DFT results

quartz-type GeO₂, V_O-Y_Ge pair, charge 0, spin 1/2, about C1 symmetry, nucleus: Ge with 3 O at 1.77 to 1.82 Å, with the most spin / PBEsol on HSE06 geometries (remark: this charge is never the stable one) / e²qQ/h of ⁷³Ge: 19.7 MHz / spin density integrated over the atom's Voronoi cell: 0.472 electrons